Simulation summary

[r2SCAN] Sc2CuAl [P4/mmm]: imaginary part of the dielectric constant due to interband transitions at 3 eV = 9.7, imaginary part of the dielectric constant due to interband transitions at 5 eV = 9.6
[r2SCAN] Na2AgScF6 [R3]: occupation n_4d per Ag atom = 10, band center ε_4d − E_VBM of occupied Ag states = -0.54 eV, occupation n_3d per Sc atom = 1.0, band center ε_3d − E_VBM of occupied Sc states = -4.26 eV, occupation n_2p per F atom = 5.7, band center ε_2p − E_VBM of occupied F states = -3.57 eV
[r²SCAN+U shifted to the HSE06 gap] V2(SO4)3 [C2/c]: photon energy at which the direct absorption coefficient reaches 1 μm⁻¹ = 3.11 eV, calculated offset of the absorption onset above the band gap = 0.16 eV, photon energy at which the direct absorption coefficient reaches 10 μm⁻¹ = 4.45 eV, α at 589 nm (direct transitions only) = 0.00 per μm, limiting efficiency of a 0.5-micrometre-thick solar cell based on the direct absorption spectrum = 3.3 %
[r2SCAN] rock-salt NdS: C11 = 228 GPa, C12 = 25.3 GPa, C44 = 20.3 GPa